Relaxed structures from a DFT study of these cases:
- an O vacancy with Mg in place of Hf beside it near the interface of monoclinic HfO2(001) on amorphous SiO2
- an O vacancy near the interface of monoclinic HfO2(001) on amorphous SiO2

They can include metastable forms and reference structures, such as a clean host or a free molecule. Learned potentials proposed many of the starting structures, and made any amorphous part.

A periodic cell (Hf49MgO177Si39, charge -4), relaxed in r2SCAN:
266
Lattice="11.4649 0 0 0.1224 11.5557 0 0 0 26.6217" pbc="T T T"
O 10.544 1.806 0.126
O 0.497 4.148 0.12
O 2.865 8.663 0.108
O 7.915 8.828 0.107
O 3.467 11.328 0.111
O 1.178 6.754 0.203
O 6.084 4.213 0.296
O 2.712 2.288 0.445
O 0.56 9.326 0.524
O 7.419 0.281 0.56
O 9.577 5.323 0.553
Hf 5.673 11.43 0.72
O 5.392 7.039 0.835
Hf 3.467 6.792 1.036
Hf 9.975 9.034 1.002
Hf 7.694 4.501 1.253
Hf 9.132 0.788 1.382
Hf 0.794 2.249 1.434
Hf 4.69 3.193 1.391
Hf 0.093 5.603 1.609
Hf 2.409 10.116 1.593
Hf 6.802 7.994 1.71
O 1.174 0.292 1.753
O 8.188 2.681 1.753
O 3.589 4.89 1.76
O 5.884 9.759 1.914
O 10.623 7.395 2.01
O 5.439 1.458 2.342
O 10.107 10.674 2.381
O 7.722 6.171 2.485
O 0.914 3.95 2.594
O 3.329 8.39 2.585
O 10.489 1.768 2.665
O 8.597 8.671 2.739
O 6.253 4.034 2.829
O 1.738 6.362 2.785
O 3.875 10.988 2.795
O 8.071 0.534 3.247
O 3.488 2.85 3.227
O 10.32 5.156 3.259
O 1.267 9.772 3.286
O 5.899 7.608 3.534
Hf 0.247 0.175 3.614
Hf 7.166 2.305 3.673
Hf 2.604 4.656 3.723
Hf 9.512 6.982 3.734
Hf 4.861 9.385 3.784
Hf 3.973 1.072 4.067
Hf 10.941 3.278 4.111
Hf 1.783 7.998 4.14
Hf 8.696 10.331 4.098
Hf 6.329 5.7 4.197
O 2.029 0.662 4.549
O 8.857 3.036 4.492
O 4.333 5.415 4.486
O 6.679 10.031 4.492
O 11.244 7.598 4.57
O 5.882 1.343 5.035
O 10.553 10.609 5.043
O 1.388 3.633 5.146
O 8.238 5.956 5.128
O 3.666 8.276 5.178
O 11.183 1.507 5.345
O 6.615 3.815 5.388
O 2.069 6.101 5.415
O 8.973 8.412 5.399
O 4.422 10.741 5.388
O 3.632 2.076 5.937
O 10.54 4.375 5.949
O 1.386 9.008 5.947
O 8.289 11.355 5.916
O 5.978 6.616 6.074
Hf 1.628 1.731 6.31
Hf 8.53 4.064 6.318
Hf 6.313 10.981 6.326
Hf 3.94 6.378 6.39
Hf 10.872 8.659 6.358
Hf 9.935 0.435 6.692
Hf 5.356 2.766 6.728
Hf 0.787 5.057 6.79
Hf 7.736 7.366 6.81
Hf 3.135 9.682 6.781
O 8.998 2.261 7.135
O 6.767 9.154 7.138
O 2.21 11.475 7.139
O 4.394 4.55 7.151
O 11.35 6.875 7.232
O 10.917 10.323 7.63
O 6.24 1.075 7.671
O 1.687 3.362 7.745
O 8.606 5.666 7.759
O 4.054 7.968 7.783
O 0.12 1.309 7.922
O 7.042 3.646 7.978
O 2.478 5.935 8.04
O 4.823 10.536 7.977
O 9.399 8.211 8.063
O 8.855 0.106 8.515
O 2.058 9.297 8.521
O 4.305 2.443 8.57
O 11.182 4.72 8.637
O 6.695 7.049 8.688
Hf 7.93 1.887 8.901
Hf 1.085 11.109 8.932
Hf 3.335 4.213 8.979
Hf 5.714 8.837 8.977
Hf 10.306 6.553 9.08
Hf 4.698 0.618 9.363
Hf 0.191 2.86 9.382
Hf 7.126 5.213 9.396
Hf 9.449 9.889 9.411
Hf 2.54 7.571 9.47
O 2.726 0.206 9.759
O 7.452 9.492 9.778
O 9.637 2.483 9.887
O 5.128 4.918 9.854
O 0.591 7.103 9.944
O 11.358 9.906 10.117
O 6.642 0.844 10.261
O 2.043 3.167 10.323
O 8.979 5.422 10.37
O 4.49 7.721 10.415
O 0.429 0.989 10.467
O 7.322 3.333 10.514
O 5.194 10.235 10.548
O 2.866 5.588 10.628
O 9.75 7.899 10.812
O 4.366 1.605 11.142
O 2.202 8.862 11.104
O 9.076 10.938 11.14
O 11.279 3.866 11.283
Hf 9.224 3.741 11.531
O 6.766 6.149 11.549
Hf 2.209 1.174 11.593
Hf 4.766 5.931 11.616
Hf 7.19 10.479 11.623
Hf 0.188 8.399 11.716
Mg 10.585 0.202 11.841
Hf 6.222 2.164 11.833
Hf 3.912 9.498 11.948
Hf 1.591 4.599 12.016
Hf 8.474 7.067 12.394
O 3.081 11.157 12.433
O 5.108 3.84 12.532
O 1.504 6.899 12.53
O 7.628 8.797 12.482
O 11.324 10.071 12.707
O 2.579 2.902 12.838
O 7.272 0.667 12.887
O 0.698 0.726 13.029
O 7.855 2.996 12.951
O 4.044 7.725 13.045
O 9.431 5.05 13.054
O 5.538 10.487 13.105
O 3.333 5.392 13.223
O 10.54 7.202 13.287
Si 4.044 3.074 13.518
Si 8.547 1.597 13.613
Si 2.743 6.872 13.565
O 4.823 1.583 13.664
O 0.53 4.846 13.666
Si 10.655 5.673 13.941
Si 0.668 10.956 14.013
O 1.674 9.524 14.123
Si 5.058 0.015 14.244
O 8.063 6.878 14.399
O 10.713 10.833 14.932
O 3.896 3.544 15.024
O 2.312 7.221 15.101
O 3.962 10.947 15.061
O 8.168 1.75 15.267
O 1.379 0.128 15.379
O 6.144 0.21 15.421
O 10.453 5.41 15.55
Si 1.608 8.644 15.479
O 8.923 9.019 15.729
Si 8.174 7.577 15.816
O 11.52 8.517 15.916
Si 10.37 9.682 15.977
Si 2.752 11.026 16.105
Si 6.894 1.393 16.199
O 6.698 7.784 16.438
O 5.941 2.708 16.479
Si 4.558 3.558 16.472
O 2.419 9.493 16.608
O 4.739 5.128 16.822
O 8.912 6.743 17.04
Si 10.214 5.798 17.088
O 3.157 0.298 17.399
O 3.432 2.954 17.461
O 10.371 10.299 17.475
O 7.209 0.779 17.687
O 11.509 6.581 17.678
O 4.49 7.7 17.658
Si 6.001 8.315 17.769
O 6.249 9.903 17.83
Si 4.129 6.137 17.93
O 2.547 5.956 18.11
O 10.019 4.586 18.207
Si 2.959 1.639 18.253
O 1.407 1.75 18.681
Si 7.029 11.062 18.654
Si 1.152 6.336 18.811
Si 10.081 10.532 19.022
O 6.556 7.737 19.2
O 4.878 5.696 19.297
O 8.47 10.598 19.269
O 10.7 0.337 19.482
O 3.921 1.59 19.541
Si 10.67 4.337 19.698
O 1.345 7.664 19.693
O 0.623 5.127 19.753
Si 0.338 1.447 19.858
O 10.746 9.336 19.906
O 5.996 11.367 19.87
O 10.95 2.796 20.064
Si 6.059 6.471 20.071
O 7.312 5.496 20.31
O 1.808 10.108 20.436
Si 0.722 8.894 20.511
Si 4.798 0.766 20.602
O 9.722 4.868 20.902
O 1.187 0.987 21.182
O 5.742 1.794 21.4
Si 8.258 5.037 21.54
O 5.412 6.871 21.511
O 3.805 11.528 21.511
Si 2.199 11.222 21.567
O 5.141 4.247 21.969
O 7.662 3.617 22.111
O 0.539 8.483 22.067
Si 6.152 3.032 22.336
Si 4.977 5.74 22.594
O 8.25 6.211 22.676
O 1.733 10.595 22.998
O 3.497 5.898 23.146
Si 0.733 9.352 23.426
O 5.975 2.46 23.84
O 5.98 5.83 23.854
O 10.755 9.857 23.911
Si 7.364 6.623 24.002
O 7.077 8.183 24.248
O 10.096 0.737 24.355
O 1.656 4.785 24.408
O 11.36 2.937 24.477
O 8.258 10.404 24.482
O 3.503 1.401 24.582
Si 3.181 5.217 24.608
O 1.319 8.435 24.61
O 10.629 5.425 24.771
Si 9.78 10.792 24.798
Si 4.748 2.426 24.894
O 4.085 3.89 24.858
Si 0.316 4.352 25.141
Si 11.152 1.555 25.258
O 8.113 6.033 25.302
Si 7.245 9.428 25.315
O 1.131 0.814 25.515
O 5.907 10.198 25.715
O 3.485 6.227 25.762
Si 9.656 6.209 25.796
Si 2.696 1.044 25.966
O 10.127 7.716 25.987
Si 1.365 8.243 26.221
O 5.205 1.869 26.353
O 9.952 10.751 26.403

A periodic cell (Hf49MgO177Si39, charge -3, net moment 1 μB), relaxed in r2SCAN:
266
Lattice="11.4649 0 0 0.1224 11.5557 0 0 0 26.6217" pbc="T T T"
O 10.538 1.815 0.132
O 0.517 4.141 0.112
O 2.872 8.656 0.107
O 7.923 8.831 0.112
O 3.473 11.321 0.107
O 1.176 6.75 0.209
O 6.119 4.198 0.298
O 2.747 2.287 0.446
O 9.603 5.321 0.55
O 0.571 9.323 0.523
O 7.449 0.275 0.602
Hf 5.69 11.429 0.71
O 5.407 7.031 0.827
Hf 3.485 6.788 1.023
Hf 9.982 9.033 0.997
Hf 0.819 2.254 1.341
Hf 7.723 4.508 1.258
Hf 9.145 0.806 1.408
Hf 4.712 3.197 1.385
Hf 0.108 5.602 1.613
Hf 2.412 10.11 1.583
Hf 6.805 7.999 1.707
O 1.181 0.292 1.77
O 8.254 2.699 1.785
O 3.591 4.885 1.754
O 5.87 9.757 1.907
O 10.624 7.386 2.013
O 5.457 1.46 2.348
O 10.118 10.689 2.39
O 7.731 6.179 2.481
O 0.895 3.884 2.596
O 3.312 8.382 2.589
O 10.637 1.76 2.72
O 8.602 8.682 2.737
O 6.268 4.035 2.826
O 1.724 6.329 2.797
O 3.865 10.984 2.798
O 3.502 2.851 3.22
O 8.109 0.563 3.274
O 10.314 5.151 3.257
O 1.249 9.753 3.283
O 5.9 7.61 3.531
Hf 0.237 0.086 3.638
Hf 7.156 2.315 3.69
Hf 2.61 4.643 3.722
Hf 9.501 6.997 3.739
Hf 4.851 9.382 3.784
Hf 3.976 1.072 4.058
Hf 8.681 10.332 4.107
Hf 10.889 3.343 4.156
Hf 6.324 5.706 4.199
Hf 1.783 7.973 4.154
O 1.985 0.727 4.483
O 8.855 3.06 4.499
O 4.329 5.411 4.479
O 6.668 10.046 4.48
O 11.239 7.583 4.575
O 5.877 1.343 5.035
O 10.558 10.599 5.034
O 1.344 3.642 5.127
O 8.233 5.959 5.127
O 3.663 8.273 5.179
O 11.18 1.505 5.325
O 6.609 3.81 5.387
O 2.07 6.096 5.417
O 8.969 8.417 5.393
O 4.403 10.749 5.378
O 3.615 2.074 5.918
O 1.38 9.002 5.938
O 8.289 11.336 5.926
O 10.517 4.394 5.959
O 5.973 6.608 6.072
Hf 1.612 1.735 6.316
Hf 8.498 4.077 6.349
Hf 6.299 10.98 6.332
Hf 3.937 6.374 6.4
Hf 10.867 8.65 6.369
Hf 9.924 0.445 6.705
Hf 5.338 2.762 6.735
Hf 0.785 5.067 6.811
Hf 7.727 7.37 6.819
Hf 3.129 9.676 6.786
O 8.984 2.265 7.13
O 4.384 4.545 7.147
O 6.75 9.152 7.126
O 2.184 11.469 7.102
O 11.352 6.879 7.243
O 10.904 10.324 7.618
O 6.231 1.071 7.666
O 1.677 3.359 7.731
O 8.595 5.666 7.765
O 4.046 7.96 7.783
O 0.108 1.312 7.914
O 7.027 3.647 7.981
O 2.468 5.927 8.041
O 4.81 10.533 7.967
O 9.391 8.209 8.057
O 8.855 0.115 8.517
O 2.053 9.297 8.515
O 4.291 2.438 8.56
O 11.177 4.723 8.638
O 6.689 7.053 8.687
Hf 7.918 1.89 8.913
Hf 1.073 11.106 8.931
Hf 3.33 4.212 8.99
Hf 5.702 8.836 8.983
Hf 10.297 6.558 9.098
Hf 4.686 0.616 9.368
Hf 0.177 2.86 9.39
Hf 7.114 5.22 9.417
Hf 9.442 9.889 9.418
Hf 2.533 7.571 9.482
O 2.711 0.215 9.739
O 7.441 9.502 9.766
O 9.626 2.488 9.883
O 5.117 4.915 9.853
O 0.585 7.097 9.95
O 11.356 9.897 10.102
O 6.633 0.847 10.26
O 2.033 3.17 10.315
O 8.978 5.421 10.375
O 4.487 7.723 10.413
O 0.415 0.987 10.461
O 7.315 3.333 10.517
O 5.18 10.239 10.543
O 2.863 5.591 10.63
O 9.742 7.907 10.804
O 4.354 1.609 11.132
O 2.198 8.859 11.102
O 9.071 10.937 11.139
O 11.27 3.857 11.285
Hf 9.215 3.738 11.545
O 6.76 6.141 11.537
Hf 2.195 1.176 11.593
Hf 4.755 5.927 11.629
Hf 7.18 10.484 11.622
Hf 0.184 8.401 11.725
Hf 6.21 2.165 11.84
Mg 10.567 0.22 11.856
Hf 1.581 4.602 12.023
Hf 3.91 9.495 11.954
Hf 8.465 7.068 12.401
O 3.069 11.155 12.413
O 5.096 3.844 12.529
O 1.5 6.897 12.531
O 7.606 8.793 12.465
O 11.32 10.08 12.694
O 2.571 2.903 12.833
O 7.269 0.669 12.882
O 0.693 0.732 13.025
O 7.836 3.002 12.957
O 4.042 7.711 13.037
O 9.421 5.05 13.059
O 5.531 10.495 13.097
O 3.321 5.385 13.229
O 10.532 7.202 13.276
Si 4.033 3.079 13.522
Si 8.537 1.605 13.616
Si 2.736 6.868 13.571
O 4.818 1.587 13.652
O 0.518 4.847 13.664
Si 10.645 5.677 13.945
Si 0.666 10.959 14.011
O 1.667 9.52 14.111
Si 5.054 0.019 14.244
O 8.063 6.889 14.396
O 10.708 10.835 14.922
O 3.887 3.538 15.029
O 3.953 10.948 15.045
O 2.309 7.224 15.102
O 8.167 1.745 15.265
O 1.376 0.128 15.37
O 6.139 0.214 15.417
Si 1.603 8.648 15.476
O 10.45 5.42 15.551
O 8.92 9.027 15.728
Si 8.172 7.584 15.819
O 11.514 8.52 15.905
Si 10.367 9.688 15.975
Si 2.75 11.031 16.101
Si 6.892 1.394 16.201
O 6.694 7.787 16.432
O 5.941 2.71 16.473
Si 4.558 3.56 16.476
O 2.415 9.498 16.6
O 4.742 5.131 16.818
O 8.911 6.75 17.04
Si 10.214 5.806 17.093
O 3.164 0.305 17.387
O 3.436 2.958 17.47
O 10.381 10.306 17.471
O 7.208 0.778 17.686
O 11.509 6.588 17.679
O 4.489 7.702 17.657
Si 6 8.317 17.767
O 6.248 9.904 17.826
Si 4.131 6.138 17.928
O 2.549 5.956 18.103
O 10.022 4.589 18.205
Si 2.964 1.638 18.255
O 1.412 1.74 18.684
Si 7.032 11.058 18.653
Si 1.156 6.337 18.808
Si 10.085 10.532 19.019
O 6.561 7.737 19.195
O 4.88 5.697 19.297
O 8.474 10.594 19.262
O 10.701 0.334 19.489
O 3.927 1.582 19.541
Si 10.678 4.335 19.694
O 0.63 5.125 19.748
O 1.352 7.662 19.696
Si 0.341 1.444 19.86
O 10.75 9.333 19.901
O 6.003 11.36 19.873
O 10.956 2.795 20.062
Si 6.066 6.471 20.065
O 7.319 5.495 20.308
O 1.812 10.106 20.441
Si 0.725 8.892 20.506
Si 4.803 0.758 20.602
O 9.733 4.87 20.901
O 1.188 0.985 21.188
O 5.747 1.785 21.405
Si 8.269 5.034 21.532
O 5.426 6.867 21.511
O 3.81 11.526 21.517
Si 2.204 11.222 21.567
O 5.154 4.24 21.974
O 7.676 3.612 22.106
O 0.539 8.483 22.066
Si 6.168 3.025 22.328
Si 4.993 5.736 22.589
O 8.261 6.202 22.679
O 1.739 10.596 23.006
O 3.513 5.886 23.147
Si 0.744 9.347 23.422
O 5.998 2.457 23.84
O 5.988 5.829 23.859
O 10.773 9.851 23.932
Si 7.375 6.615 23.998
O 7.089 8.176 24.254
O 10.103 0.731 24.358
O 1.681 4.748 24.402
O 11.331 2.951 24.475
O 8.273 10.402 24.49
O 3.522 1.4 24.577
Si 3.201 5.203 24.603
O 1.328 8.425 24.608
O 10.662 5.452 24.773
Si 9.794 10.786 24.806
Si 4.775 2.421 24.889
O 4.11 3.884 24.884
Si 0.328 4.357 25.127
Si 11.141 1.567 25.252
O 8.129 6.032 25.305
Si 7.26 9.421 25.311
O 1.135 0.865 25.558
O 5.93 10.208 25.718
O 3.479 6.219 25.761
Si 9.67 6.215 25.794
Si 2.724 1.044 25.957
O 10.133 7.724 25.996
Si 1.372 8.236 26.215
O 5.225 1.855 26.352
O 9.963 10.758 26.416

A periodic cell (Hf49MgO177Si39), relaxed in r2SCAN:
266
Lattice="11.4649 0 0 0.1224 11.5557 0 0 0 26.6217" pbc="T T T"
O 10.504 1.841 0.103
O 0.536 4.084 0.052
O 2.898 8.642 0.099
O 7.951 8.843 0.111
O 3.464 11.326 0.085
O 1.184 6.734 0.206
O 6.181 4.167 0.299
O 2.797 2.304 0.504
O 9.652 5.309 0.517
O 0.605 9.319 0.513
O 7.463 0.263 0.619
Hf 5.691 11.411 0.7
O 5.476 7.017 0.762
Hf 3.566 6.783 0.971
Hf 10.015 9.02 0.98
Hf 0.797 2.238 1.218
Hf 7.785 4.494 1.247
Hf 9.139 0.787 1.4
Hf 4.753 3.195 1.378
Hf 0.154 5.586 1.583
Hf 2.433 10.102 1.553
Hf 6.848 7.988 1.682
O 1.218 0.319 1.771
O 8.336 2.691 1.811
O 3.643 4.897 1.753
O 5.891 9.733 1.896
O 10.66 7.36 2.004
O 5.5 1.452 2.356
O 10.156 10.693 2.401
O 0.943 3.777 2.539
O 7.777 6.168 2.466
O 3.324 8.36 2.573
O 10.839 1.752 2.731
O 8.643 8.671 2.724
O 6.324 4.023 2.825
O 1.713 6.277 2.814
O 3.896 10.97 2.768
O 3.57 2.852 3.223
O 10.351 5.118 3.225
O 8.164 0.56 3.28
O 1.275 9.735 3.268
O 5.921 7.583 3.503
Hf 0.241 0.006 3.647
Hf 7.179 2.302 3.69
Hf 2.656 4.621 3.698
Hf 9.53 6.977 3.715
Hf 4.874 9.355 3.754
Hf 4.009 1.058 4.025
Hf 1.813 7.936 4.135
Hf 8.699 10.307 4.098
Hf 10.897 3.356 4.15
Hf 6.357 5.691 4.177
O 1.975 0.769 4.408
O 8.893 3.035 4.509
O 4.361 5.393 4.472
O 6.692 10.027 4.464
O 11.268 7.552 4.572
O 5.902 1.317 5.034
O 10.584 10.552 5.041
O 1.347 3.635 5.094
O 8.265 5.934 5.114
O 3.69 8.246 5.163
O 11.186 1.47 5.31
O 6.642 3.782 5.391
O 2.105 6.078 5.417
O 8.995 8.396 5.375
O 4.417 10.727 5.354
O 3.632 2.051 5.887
O 1.408 8.992 5.916
O 8.314 11.318 5.918
O 10.539 4.394 5.953
O 6.005 6.588 6.06
Hf 1.631 1.727 6.275
Hf 8.521 4.059 6.348
Hf 10.898 8.63 6.345
Hf 6.322 10.962 6.306
Hf 3.975 6.351 6.382
Hf 9.947 0.423 6.696
Hf 5.353 2.734 6.715
Hf 0.818 5.054 6.787
Hf 7.752 7.359 6.79
Hf 3.161 9.647 6.755
O 9.024 2.25 7.148
O 4.402 4.516 7.126
O 6.775 9.138 7.109
O 2.222 11.458 7.072
O 11.405 6.873 7.25
O 10.932 10.296 7.628
O 6.255 1.044 7.675
O 1.693 3.346 7.7
O 8.62 5.654 7.762
O 4.072 7.946 7.765
O 0.134 1.293 7.885
O 7.059 3.617 8.003
O 2.501 5.908 8.047
O 9.423 8.183 8.034
O 4.832 10.512 7.955
O 8.875 0.088 8.51
O 4.287 2.401 8.518
O 2.076 9.276 8.507
O 11.188 4.703 8.618
O 6.726 7.056 8.672
Hf 7.954 1.854 8.905
Hf 1.131 11.099 8.881
Hf 3.358 4.19 8.968
Hf 5.731 8.832 8.969
Hf 10.34 6.541 9.064
Hf 4.723 0.587 9.327
Hf 0.183 2.837 9.345
Hf 7.139 5.229 9.379
Hf 9.477 9.847 9.379
Hf 2.58 7.553 9.45
O 7.47 9.519 9.745
O 2.765 0.152 9.767
O 5.151 4.927 9.788
O 9.634 2.445 9.92
O 0.632 7.049 9.966
O 11.401 9.95 10.148
O 6.65 0.836 10.294
O 2.014 3.18 10.285
O 0.495 0.99 10.399
O 9.023 5.402 10.373
O 4.512 7.723 10.373
O 7.341 3.346 10.582
O 2.912 5.575 10.646
O 5.199 10.22 10.573
O 9.778 7.896 10.774
O 4.35 1.689 11.032
O 2.236 8.838 11.13
O 9.137 10.884 11.116
O 11.238 3.864 11.252
Hf 9.216 3.778 11.505
O 6.808 6.141 11.471
Hf 2.253 1.197 11.561
Hf 4.806 5.956 11.568
Hf 7.246 10.476 11.607
Mg 10.942 11.385 11.596
Hf 0.219 8.274 11.732
Hf 6.144 2.21 11.774
Hf 1.537 4.611 11.971
Hf 3.902 9.506 11.977
O 5.114 3.95 12.41
Hf 8.468 7.061 12.397
O 7.581 8.767 12.438
O 3.208 11.242 12.498
O 1.569 6.813 12.582
O 2.558 2.958 12.784
O 11.376 9.892 12.784
O 0.664 0.621 12.907
O 7.621 0.608 12.882
O 4.096 7.624 12.985
O 9.385 4.909 13.121
O 5.632 10.671 13.117
O 7.607 2.963 13.242
O 10.537 7.062 13.201
O 3.37 5.263 13.315
O 4.793 1.758 13.479
Si 3.972 3.402 13.473
O 0.508 4.757 13.648
Si 2.818 6.793 13.612
Si 10.635 5.573 13.96
Si 0.752 10.916 13.995
Si 5.004 0.255 14.123
Si 7.697 1.621 14.126
O 1.863 9.532 14.074
O 8.056 6.87 14.359
O 10.832 10.846 14.962
O 6.374 0.833 15.058
O 3.971 3.468 15.057
O 2.449 7.234 15.124
O 1.54 0.165 15.236
O 4.238 11.251 15.293
Si 1.776 8.687 15.463
O 8.296 1.938 15.63
O 10.467 5.396 15.564
O 9.068 8.939 15.635
Si 8.193 7.572 15.787
O 0.226 8.561 15.899
Si 10.472 9.656 15.978
Si 2.845 11.143 16.128
O 6.724 7.89 16.376
Si 6.896 1.643 16.475
Si 4.499 3.671 16.544
O 2.595 9.578 16.545
O 5.948 2.914 16.702
O 4.635 5.256 16.75
O 8.847 6.682 17.004
Si 10.176 5.777 17.107
O 3.045 0.396 17.478
O 3.392 3.047 17.521
O 10.356 10.24 17.479
O 4.491 7.773 17.626
O 11.421 6.624 17.702
Si 6.014 8.335 17.74
O 7.017 0.782 17.791
O 6.236 9.927 17.834
Si 4.074 6.233 17.916
O 2.493 6.065 18.073
O 9.998 4.555 18.201
Si 2.931 1.738 18.345
O 1.4 1.883 18.802
Si 1.097 6.372 18.809
Si 6.968 11.022 18.763
Si 10.076 10.55 19.023
O 6.579 7.722 19.148
O 4.848 5.734 19.248
O 8.459 10.643 19.268
O 10.701 0.37 19.412
O 3.967 1.63 19.566
Si 10.656 4.345 19.702
O 0.622 5.114 19.712
O 1.289 7.688 19.704
Si 0.29 1.484 19.91
O 10.717 9.383 19.949
Si 6.056 6.469 20.031
O 5.934 11.289 19.969
O 10.87 2.809 20.128
O 7.291 5.474 20.28
Si 0.692 8.915 20.535
O 1.788 10.121 20.48
Si 4.774 0.772 20.66
O 9.729 4.949 20.882
O 1.097 0.983 21.243
O 5.774 1.772 21.427
Si 8.26 5.056 21.509
O 5.421 6.866 21.479
O 3.623 0.038 21.563
Si 2.15 11.243 21.609
O 5.179 4.236 21.974
O 7.704 3.622 22.094
O 0.517 8.48 22.086
Si 6.202 3.029 22.327
Si 5.005 5.739 22.568
O 8.243 6.227 22.651
O 3.52 5.865 23.125
O 1.701 10.608 23.052
Si 0.737 9.328 23.442
O 6.04 2.466 23.847
O 5.983 5.855 23.853
Si 7.38 6.624 23.982
O 10.769 9.799 23.992
O 10.135 0.698 24.33
O 7.106 8.186 24.256
O 11.237 2.986 24.412
O 1.719 4.664 24.369
O 8.274 10.428 24.511
O 3.533 1.434 24.578
Si 3.222 5.179 24.573
O 1.351 8.394 24.605
O 10.723 5.508 24.749
Si 9.803 10.772 24.82
Si 4.815 2.43 24.883
O 4.159 3.896 24.92
Si 0.335 4.357 25.064
Si 11.1 1.612 25.204
O 8.158 6.035 25.28
Si 7.272 9.423 25.307
O 1.136 1.07 25.666
O 3.458 6.214 25.731
O 5.938 10.202 25.731
Si 9.695 6.223 25.767
Si 2.771 1.095 25.973
O 10.151 7.731 26.004
Si 1.398 8.217 26.204
O 5.237 1.835 26.352
O 9.977 10.777 26.436
